First-principles data

Q: What does HISS give for H interstitial near the interfaces of Hf0.5Zr0.5O2 on SiO2 on Si(001) (1.5 Å into the amorphous Hf0.5Zr0.5O2 from interface 3, the second interface of SiO2 with Hf0.5Zr0.5O2, bonded to 1 O at charge +1, bonded to 1 Hf at charge -1) (remark: one site in one model; shallow levels aren't counted)?
A: The stable charge with the Fermi level at the VBM of Si is 1 e and the stable charge with the Fermi level at the CBM of Si is -1 e.

Q: What does PBEsol on HSE06 geometries give for N incorporated on the O sublattice in o-HfO2 in Pca21 (charge 0, spin 1/2, on the O site with 3 Hf at a mean 2.10 Å, about C1 symmetry, nucleus: Hf with 6 O at 2.04 to 2.27 Å and 1 N at 2.18 Å, 2.18 Å from the atom with the most spin) (remark: the electron may be partly the host's own; the isotropic part lacks core polarization)?
A: The isotropic ¹⁷⁷Hf hyperfine coupling a is -17.4 MHz and the axial ¹⁷⁷Hf hyperfine coupling b (A∥ = a + 2b) is -0.32 MHz.

Task: estimate the r²SCAN-D4/SMD//B3LYP-D4 result for Si-C cleavage by HF(aq) in Si(CH2SiH3)(OH)2-CH2SiH3 (cluster model for SiC or SiCO) (reactants plus 3 explicit H2O, etchant conc. 1 M, dissociative mechanism) (remark: this method missed its lab check; no saddle was found, so a constrained structure stands in for it).
Answer: Gibbs energy of the third transition state relative to the separated reactants (Si-F forms and 3 H transfers, 25 °C) 117.6 kJ/mol

Task: estimate the rev-vdW-DF2 result for SiMe4 adsorbed on bare Co(0001) (coverage 1.19 × 10¹⁴ cm⁻², molecular state) (remark: the same calculation in r2SCAN+rVV10 missed its lab check).
Answer: adsorption energy (negative if bound) -0.40 eV

Task: estimate the rev-vdW-DF2 result for the reaction TaI5* + H* → TaI4* + HI* on Si-terminated TaSi2(10-12) (remark: this method missed its lab check; the barrier may be far too high, as the path may not begin at the reactant's lowest pose; only an estimate, as no saddle converged).
Answer: activation barrier from the separately adsorbed reactants 2.38 eV

Task: estimate the r²SCAN+rVV10 result for the reaction Si-C + H2 → Si-H + H-C of one molecule with one Si-C bond in a-SiOCN (11 at.% H, Si40O40N18C10H14 supercell) (at one 1.98 Å bond picked for a low product, with the attacked Si bonded to 3 O and 1 C, and the leaving C to 2 H and 2 Si at angles of 101°, 102° and 140° to the bond, in the product) (remark: the glass is a bond-switching model).
Answer: distance from the attacked Si to the leaving C 4.11 Å, distance from the attacked Si to the molecule's attacking H 1.46 Å, distance from the molecule's attacking H to the transferred H 1.88 Å and distance from the leaving C to the transferred H 1.09 Å

Task: estimate the RPBE//rev-vdW-DF2 result for cleavage of hydrogen from surface-bound CH3CH2CH2CH, with CH3CH2CH2C and H both staying adsorbed, on NbSi2(10-12) terminated by silicon (remark: not checked against measurements).
Answer: reaction energy (each species adsorbed separately) -0.21 eV

Task: estimate the ωB97M-V//PBE0-D3(BJ) result for gaseous ZrEt (remark: a ground state's spin is unsure).
Answer: ground-state spin multiplicity 2

Task: estimate the DFT-PBEsol result for Ti incorporated on the C sublattice in 4H-SiC (4H phase, off-center Ti_C(h) in the +2 charge state, akin to a vacancy-interstitial complex) (remark: from a small supercell, whose images affect the defect strongly).
Answer: distance from Ti to C (the 3rd to 4th nearest C among the neighbors of Ti and of its starting site) 2.41 Å, stretching force constant between Ti and C (the 3rd to 4th nearest C among the neighbors of Ti and of its starting site) 2.0 eV/Å², distance from Ti to Si (the 4th to 5th nearest Si among the neighbors of Ti and of its starting site) 2.41 Å, stretching force constant between Ti and Si (the 4th to 5th nearest Si among the neighbors of Ti and of its starting site) 8.2 eV/Å², distance from Ti to Si (the 6th nearest Si among the neighbors of Ti and of its starting site) 3.30 Å and stretching force constant between Ti and Si (the 6th nearest Si among the neighbors of Ti and of its starting site) -1.2 eV/Å²

Task: estimate the DFT-r2SCAN result for the coincidence interface of Ru(0001) with Ti-terminated TiN(111) (commensurate 16:13 interface supercell, rotated 13.9°, TiN strained 0.3%/0.3%) (remark: not checked against measurements; an idealized interface).
Answer: work of cleaving inside the Ru, leaving its interfacial layer attached 4.95 J/m²

Task: estimate the r²SCAN + dilute-defect thermodynamics with r²SCAN vibrations result for Os on Al's site in OsAl in Pm-3m (remark: not checked against measurements; uses lower magnetic states in which it wasn't relaxed).
Answer: log10 of the equilibrium concentration per lattice site at 400 °C (stoichiometric crystal) -6.5, log10 of the equilibrium concentration per lattice site at 400 °C (0.2 at.% excess Al) -10.2 and log10 of the equilibrium concentration per lattice site at 400 °C (0.2 at.% excess Os) -2.7

Q: What does r²SCAN-D4//ωB97X-D3(BJ) give for the reaction PS(g) + e⁻ → P⁺(g) + S⁻(g) + e⁻ (remark: not checked against measurements)?
A: The thermochemical threshold energy at 0 K is 13.04 eV.

Q: What does DFT-r2SCAN give for a Ga atom (neighbours O at 1.83, 1.88 and 1.88 Å; H at 1.58 Å; nearest metal Zn at 2.89 Å; 1.58 Å from the defect) at an O vacancy holding one H (charge +1; as H on metal; the missing O was bonded to 1 In, 2 Ga and 1 Zn; nearest metals Ga at 1.8 Å, Zn at 2.0 Å, Ga at 2.3 Å, In at 2.6 Å and In at 3.3 Å) in amorphous 2:1:3 indium-gallium-zinc oxide (remark: such values missed their lab check; a learned potential made the glass)?
A: The quadrupole coupling C_Q of ⁷¹Ga is -13.8 MHz and the field-gradient asymmetry η is 0.57.

Task: estimate the LAK on r²SCAN geometries result for an In atom (bonded to 6 O; 3.77 Å from the defect) at interstitial H (charge -1; as a hydroxyl; nearest metals In at 2.5 Å, Zn at 2.5 Å, In at 2.8 Å, Ga at 2.9 Å and In at 3.0 Å) in low-density amorphous InGaZnO4 (4.75 g/cm³) (remark: such values missed their lab check, which had only other elements; a learned potential made the glass; metals trap two of the electrons, and in HSE06 such forms are almost never as stable as charge +1; the sign means little, as η is near 1).
Answer: quadrupole coupling C_Q of ¹¹⁵In 221 MHz

Task: estimate the r²SCAN+rVV10 result for the short-circuited TiN(111)/Pca2_1-Hf0.5Zr0.5O2(001)/TiN(111) heterostructure with each electrode terminated by its Ti plane (8 cation planes thick, ordered alloy, rock-salt TiN strained to fit the film, abrupt single-domain model, polarization counted from cubic fluorite, with 1/6 O removed for each outermost cation at its top interface, polarized away from the top interface) (remark: not checked against measurements; the film became distorted at an interface).
Answer: out-of-plane electric field in the film (negative if it opposes the polarization) -1.8 MV/cm

Q: What does r²SCAN-D4//ωB97X-D3(BJ) give for the gas-phase electron-impact dissociative ionization e + CoH(CO) → Co(CO)⁺ + H + 2e (remark: not checked against measurements)?
A: The thermochemical threshold energy at 0 K is 10.24 eV.

Q: What does r²SCAN+rVV10 give for Cl on N's site in free-standing monolayer ZrNCl (β) (remark: depends on the cell's size; a carrier spreads over the cell; the same atoms are lower as another defect; not checked against measurements)?
A: The formation energy when neutral (from Cl2 gas and N2 gas) is 3.48 eV.

Task: estimate the RPBE//rev-vdW-DF2 result for the reaction Ta(NH2)Cl3* + H* → Ta(NH2)Cl2* + HCl* on N-terminated ε-TaN(10-11) (remark: the saddle is mainly another motion than the bond's breaking; a reactant or product has no intact minimum).
Answer: activation barrier from the separately adsorbed reactants 2.82 eV

Q: What does ωB97M-V//ωB97X-D3(BJ) give for TiOBr2⁺ → O⁺ + TiBr2 in the gas phase (remark: not checked against measurements)?
A: The dissociation energy at 0 K is 9.70 eV.

Task: estimate the rev-vdW-DF2 result for the reaction CHOH* → COH* + H* on Rh(211) (remark: not checked against measurements).
Answer: reaction energy (each species adsorbed separately) -0.41 eV

Q: What does DFT-r2SCAN give for the Σ29 (730)[001] symmetric tilt grain boundary in diamond-cubic Si?
A: The shortest Si-Si distance is 2.30 Å.

Task: estimate the transition-state theory on r²SCAN+rVV10 result for (2,4-dimethylpentadienyl)(ethylcyclopentadienyl)ruthenium adsorbed on a full inhibitor layer of acetic acid (bound by AcOH + OH* → C2H3O2* + H2O; 0.7 per nm²) on SiOCH model surface of methylated a-SiO2 (2.8 Si-CH3/nm², 1.4 OH/nm²) (1.45 nm² surface unit cell) (remark: not checked against measurements; one patch of a glass that a learned potential made; the slab may have a lower form; with estimated vibrations).
Answer: log10 of the rate constant of molecular desorption in s⁻¹ (150 °C) 12.2

Q: What does HSE06 ΔSCF on r²SCAN geometries give for an In atom (neighbours O at 2.14, 2.14, 2.24, 2.27, 2.32 and 2.56 Å; nearest metal Ga at 3.10 Å; 1.98 Å from the defect) at an O vacancy (charge +2; the missing O was bonded to 1 In and 2 Ga; nearest metals In at 2.0 Å, Ga at 2.6 Å, Ga at 2.7 Å, Zn at 3.1 Å and Zn at 3.3 Å) in amorphous 2:1:1 indium-gallium-zinc oxide (remark: not checked against measurements; a learned potential made the glass; without the cell's charged background, about 0.2 eV higher per unit of positive charge)?
A: The core-level In 3d binding-energy shift (relative to its element's mean in the defect-free film) is 0.74 eV.

Task: estimate the PBEsol ΔSCF on r²SCAN+rVV10 geometries result for a Si atom (in C2H8NSi; bonded to 2 H and N, and to O of the surface) of reacted SiH3(NMe2) (split into C2H8NSi (on Mo and O) and H (on Mo)) on O-covered Mo(110) (0.50 ML, threefold sites, 2×1) (surface coverage 0.89 nm⁻²) (remark: its lab check passed, but had no case like this; other products may be lower).
Answer: core-level Si 2p3/2 binding energy (from the Fermi level, calibrated to one measured line) 101.67 eV

Q: What does ωB97M-V//ωB97X-D3(BJ) give for the gas-phase dissociation ZnEtBr⁺ → ZnBr⁺ + C2H5 (remark: not checked against measurements)?
A: The dissociation energy at 0 K is 2.16 eV.

Task: estimate the ωB97M-V/C-PCM//B3LYP-D4 result for the cleavage of the Ge–Si bond by aqueous F⁻ in the GeH(GeH3)(SiH3)-SiH3 cluster model of SiGe (3 additional explicit water molecules, 1 M etchant, direct pathway without adduct formation) (remark: this method missed its lab check).
Answer: Gibbs energy of the reactant complex relative to the separated reactants (25 °C) 45.8 kJ/mol, Gibbs energy of the first intermediate relative to the separated reactants (with the bond broken and a new group on the center, 25 °C) 165.3 kJ/mol, Gibbs energy of the second intermediate relative to the separated reactants (with the bond broken and a new group on the center, 25 °C) 165.9 kJ/mol, Gibbs energy of the third transition state relative to the separated reactants (H transfer, 25 °C) 172.2 kJ/mol and Gibbs energy of the product complex relative to the separated reactants (25 °C) 62.1 kJ/mol

Task: estimate the DFT-r2SCAN result for Hg incorporated on the In sublattice in bixbyite In2O3 in Ia-3 (energetically preferred configuration in each charge state) (remark: not checked against measurements).
Answer: lowest principal value of the elastic dipole (positive if it expands the crystal) (charge -1, Fermi level at the valence band top) 6.1 eV, middle principal value of the elastic dipole (positive if it expands the crystal) (charge -1, Fermi level at the valence band top) 7.7 eV and highest principal value of the elastic dipole (positive if it expands the crystal) (charge -1, Fermi level at the valence band top) 7.7 eV

Task: estimate the HSE06 on r²SCAN+rVV10 geometries result for wurtzite AlN containing 16.7 at.% yttrium relative to total cations (film orientation (0001), 0% biaxial strain, single quasi-random Al40Y8N48 supercell, lowest unconstrained path located for switching 48 formula units) (remark: not checked against measurements).
Answer: switching barrier 56.1 meV per formula unit

Task: estimate the DFT-r2SCAN result for an O atom (bonded to 2 In and 2 Zn; 2.81 Å from the defect) at interstitial H (charge -1; as a hydroxyl; nearest metals Zn at 2.3 Å, Zn at 2.4 Å, In at 2.7 Å, Zn at 2.7 Å and Zn at 2.8 Å) in amorphous In-Zn oxide (In:Zn = 1:3) (remark: such values missed their lab check; a learned potential made the glass; it may ionize in a larger cell; metals trap two of the electrons, and in HSE06 such forms are almost never as stable as charge +1).
Answer: quadrupole coupling C_Q of ¹⁷O 1.92 MHz and field-gradient asymmetry η 0.60

Q: What does r²SCAN+rVV10 give for the reaction Si-N + NH3 → Si-NH2 + H-N of one molecule with one Si-N bond in a-SiBCN (8 at.% H, Si28B24N54C8H10 supercell) (single site chosen for a low-energy TS and product: bond length 1.84 Å, Si under attack bound to 4 N, departing N bound to 3 Si with angles of 108° and 129° to that bond) (remark: the glass is a bond-switching model; this glass's gap and easiest reactions may be those of defects)?
A: The zero-point correction to the energy of the molecule beside the bond before it reacts (relative to the free gas and the empty glass) is 0.14 eV, the zero-point correction to the transition-state energy (relative to the free gas and the empty glass) is 0.13 eV and the zero-point correction to the reaction energy (from the free gas and the empty glass) is 0.12 eV.

Task: estimate the transition-state theory on optB88-vdW//r²SCAN+rVV10 result for AlCl3 adsorbed on a full inhibitor layer of (dimethylamino)trimethylsilane (bound by SiMe3(NMe2) → SiC5H14N* + ½ H2; 1.9 per nm²) on clean Ru(0001) (10 Pa gas pressure, 1.57 nm² cell) (remark: not checked against measurements; the inhibitors move aside, over an unknown barrier; with estimated vibrations).
Answer: log10 of the equilibrium fractional coverage by the intact molecule, ignoring reactions (250 °C) 0.0

Q: What does HSE06 on r²SCAN geometries give for a Zn atom (neighbours O at 1.91, 1.95 and 1.96 Å; H at 1.73 Å; nearest metal Zn at 2.97 Å; 1.73 Å from the defect) at interstitial H (charge 0; as H on metal; nearest metals Zn at 1.7 Å, Zn at 1.7 Å, Zn at 2.4 Å, Zn at 2.7 Å and Zn at 2.8 Å) in amorphous In-Zn oxide (In:Zn = 1:5) (remark: a learned potential made the glass; the isotropic part lacks core polarization; this form is never the stable one in HSE06)?
A: The isotropic ⁶⁷Zn hyperfine coupling is -36.2 MHz, the principal ⁶⁷Zn hyperfine value (smallest in size) is -20.7 MHz, the principal ⁶⁷Zn hyperfine value (middle in size) is -38.3 MHz and the principal ⁶⁷Zn hyperfine value (largest in size) is -49.6 MHz.